First-principles data

- BC2N [P2221], uniaxial ε_[001] = +2%, ε⊥ = 0: GGA-PBEsol (remark: without LO-TO splitting) maximum zone-center phonon frequency (no LO-TO splitting) 1219 1/cm